According to DFT-PBEsol, Nb_Cu in auricupride (AuCu₃) (site fraction 1/24) has a density of states within about 0.4 eV of the Fermi level of 0.400 states/eV per atom.

According to SOGGA, a neutral Cl-on-Zr antisite in a sheet of ZrCl (36-atom cell) has a density of states within about 0.4 eV of the Fermi level of 0.496 states/eV per atom.

According to HSEsol, orthorhombic Ru₂NiAg (Cmmm, #65) has a density of states within about 0.4 eV of the Fermi level of 0.810 states/eV per atom.

According to SCAN, tetragonal W₂CrPdN (P4/mmm, #123) has a density of states within about 0.4 eV of the Fermi level of 0.803 states/eV per atom.

At the DFT-PBEsol level, Sb_Bi in monoclinic La₄Bi₂AsN₂ (C2/m, #12) (site fraction 1/6) shows a density of states within about 0.4 eV of the Fermi level of 0.347 states/eV per atom.

At the r2SCAN+SOC level, Oᵢ⁰ in tetragonal SrCuGa₆ (P4/mmm, #123) (32-atom simulation cell) shows a density of states within about 0.4 eV of the Fermi level of 0.214 states/eV per atom.

According to MS1, Au_Nb⁰ (site 2 of 7) in orthorhombic Nb₁₃Au₃ (Amm2, #38) (32-atom simulation cell) has a density of states within about 0.4 eV of the Fermi level of 0.831 states/eV per atom.

At the DFT-PBEsol level, Pd_Pt in tetragonal BaPt₂Zn₄ (P4₂/mnm, #136) (site fraction 1/8) shows a density of states within about 0.4 eV of the Fermi level of 0.298 states/eV per atom.

At the DFT (LDA) level, cubic AuSnSb (P2₁3, #198) shows a density of states within about 0.4 eV of the Fermi level of 0.402 states/eV per atom.

According to rMS-RPBEl, Sn_Ga (site 1 of 3) in orthorhombic La₂Pt₃InGa₄ (C222, #21) (site fraction 1/12) has a density of states within about 0.4 eV of the Fermi level of 0.516 states/eV per atom.

At the DFT-r2SCAN level, V_O⁰ (next to 2 Cr and 1 Mn) in orthorhombic MnCr₂TeO₈ (Cmmm, #65) (24-atom simulation cell) (remark: not the ground state) shows a density of states within about 0.4 eV of the Fermi level of 0.231 states/eV per atom, a spin polarisation near the Fermi level of 54.14 %, a net spin moment of the cell of 17.45 μB and a largest spin moment on one atom of 3.262 μB.

According to DFT (LDA), P_Se in tetragonal CuAl₂Se₄ (P4̄2m, #111) (site fraction 1/16) has a density of states within about 0.4 eV of the Fermi level of 0.396 states/eV per atom.

According to DFT-HSE06, a neutral Pt interstitial in Sc6PtBi2 (P31m) (27-atom cell) has a density of states within about 0.4 eV of the Fermi level of 0.663 states/eV per atom.

According to DFT-r2SCAN, C_N (site 3 of 5) in rhombohedral HfZrTi₃N₅ (R3m, #160) (C doping level: 5%) has a density of states within about 0.4 eV of the Fermi level of 0.360 states/eV per atom.

At the DFT (LDA) level, V_Ni⁰ (12-fold site) in monoclinic Sc₃Ni₇B₂ (C2/m, #12) (36-atom simulation cell) shows a density of states within about 0.4 eV of the Fermi level of 0.621 states/eV per atom.

At the DFT-r2SCAN level, Au_Al in Ti₂AlC MAX phase (P6₃/mmc, #194) (site fraction 1/8) shows a density of states within about 0.4 eV of the Fermi level of 0.443 states/eV per atom.

At the vdW-DF-C09 level, monoclinic La₂Pd₂Al₃GaGe₂ (C2, #5) shows a density of states within about 0.4 eV of the Fermi level of 0.272 states/eV per atom.

At the PBEsol+SOC level, tetragonal Ni₆Sb (P4/mmm, #123) shows a density of states within about 0.4 eV of the Fermi level of 1.368 states/eV per atom, a largest spin moment on one atom of 0.573 μB and a largest orbital moment on one atom, in size of 0.040 μB.

At the r2SCAN+rVV10 level, a neutral Ag vacancy (site 1 of 3) in Sc6IrAg5 (C2/m) (36-atom cell) shows a density of states within about 0.4 eV of the Fermi level of 0.751 states/eV per atom.

At the DFT-HSE06 level, Zn_Cu in monoclinic La₃Cu₂Al₃ (P2₁/m, #11) (site fraction 1/8) shows a density of states within about 0.4 eV of the Fermi level of 0.569 states/eV per atom.

According to HLE17, B2 TiRu (Pm3̄m, #221) (remark: doubtful: the average over energy may be far from the value at the Fermi level itself, and can even change the other way) has a density of states within about 0.4 eV of the Fermi level of 0.514 states/eV per atom.

At the vdW-DF2 level, Oᵢ⁰ in monoclinic Sr₃Zn₁₁ (C2/m, #12) (28-atom simulation cell) shows a density of states within about 0.4 eV of the Fermi level of 0.368 states/eV per atom.

According to DFT-PBEsol, Sn_In in cubic ScIr₂In (Fm3̄m, #225) (site fraction 1/8) has a density of states within about 0.4 eV of the Fermi level of 0.463 states/eV per atom.

According to DFT-HSE06, orthorhombic Nb₂WReSe₈ (Pmm2, #25) has a density of states within about 0.4 eV of the Fermi level of 0.239 states/eV per atom, a spin polarisation near the Fermi level of -42.06 % and a largest spin moment on one atom of 0.558 μB.